orthorhombic Si2CN4 [Aea2, #41], Gd(C)
functional: r2SCAN
Gd–N nearest-neighbour bond length for charge +3: 2.36 Å
distance of the Gd atom from the lattice site, charge +3: 2.24 Å
Gd–N nearest-neighbour bond length for charge +2: 2.21 Å
distance of the Gd atom from the lattice site, charge +2: 2.45 Å
Gd–N nearest-neighbour bond length for charge +1: 2.17 Å
distance of the Gd atom from the lattice site, charge +1: 2.33 Å